Computed values

film of tetragonal HfO2(001) on MgTiO3(0001), coincidence cell 4 by r2SCAN+rVV10 → work per unit area to separate the interface into two free surfaces 1.08 J m-2, shortest interatomic distance across the interface 1.92 Å, interfacial dipole shift 1.53 eV
film of Au(100) on AgInTe2(001) by r2SCAN+rVV10 (remark: this method failed a lab check: work of separation) → work per unit area to separate the interface into two free surfaces 1.52 J m-2
film of BeTe(110) on MgO(100), coincidence cell 2 by r2SCAN+rVV10 → work per unit area to separate the interface into two free surfaces 0.243 J m-2, shortest interatomic distance across the interface 3.41 Å, interfacial dipole shift 0.195 eV
Im-3m Li(110) on P63/m Ti3Se4(10-10) by r2SCAN+rVV10 → work per unit area to separate the interface into two free surfaces 1.57 J m-2, shortest interatomic distance across the interface 2.51 Å, ΔΦ (Li relative to Ti3Se4) -1.43 eV
film of PaN(110) on InAs(110) by r2SCAN+rVV10 (remark: this method failed a lab check: work of separation) → work per unit area to separate the interface into two free surfaces 1.69 J m-2
film of Y3TaO7(110) on CeO2(111) by r2SCAN+rVV10 → work per unit area to separate the interface into two free surfaces 2.31 J m-2, shortest interatomic distance across the interface 2.18 Å, interfacial dipole shift -0.524 eV
film of NaMgAs(001) on HfO2(001) (Pbca) by r2SCAN+rVV10 → work per unit area to separate the interface into two free surfaces 0.634 J m-2, shortest interatomic distance across the interface 2.18 Å, interfacial dipole shift -1.09 eV
Pm-3m VTc(110) on R-3c Ba3W2O9(01-12) by r2SCAN+rVV10 (remark: this method failed a lab check: work of separation) → work per unit area to separate the interface into two free surfaces 1.22 J m-2
Ca(001) on a C-terminated antiperovskite-structured Ti3AlC(001) substrate by r2SCAN+rVV10 → reversible work per unit area to separate the interface into two free surfaces 1.64 J m-2, Wad (capped at 2γ_metal) 1.10 J m-2, contact angle 0 deg, separation between the metal and substrate slabs 2.31 Å
film of AgInO2(01-12) on Si(110) by r2SCAN+rVV10 → work per unit area to separate the interface into two free surfaces 2.16 J m-2, shortest interatomic distance across the interface 1.64 Å, interfacial dipole shift -0.388 eV
film of In2Si2O7(110) on Ar(111) by r2SCAN+rVV10 → work per unit area to separate the interface into two free surfaces 0.147 J m-2, shortest interatomic distance across the interface 3.11 Å, interfacial dipole shift 0.230 eV
P63/mmc Mg(0001) on P63/mmc Pt2B(10-10) by r2SCAN+rVV10 → work per unit area to separate the interface into two free surfaces 3.14 J m-2, shortest interatomic distance across the interface 2.52 Å, ΔΦ (Mg relative to Pt2B) -1.42 eV
film of PtS(001) on Ag2O(100) by r2SCAN+rVV10 → work per unit area to separate the interface into two free surfaces 1.65 J m-2, shortest interatomic distance across the interface 2.06 Å, interfacial dipole shift 0.210 eV
MoO3 homobilayer by r2SCAN+rVV10 → energy per unit area required to separate the layers 0.393 J m-2, interlayer shear stiffness 76.7 GPa/nm, vertical separation Δz from the lower layer's top atom to the upper layer's bottom atom 0.696 Å
Fm-3m Yb(100) on Fd-3m LaPt2(100) by r2SCAN+rVV10 → work per unit area to separate the interface into two free surfaces 2.87 J m-2, shortest interatomic distance across the interface 2.76 Å, ΔΦ (Yb relative to LaPt2) -0.741 eV
film of PrHg(100) on cubic CsPbBr3(100), coincidence cell 2 by r2SCAN+rVV10 (remark: this method failed a lab check: work of separation) → work per unit area to separate the interface into two free surfaces 1.78 J m-2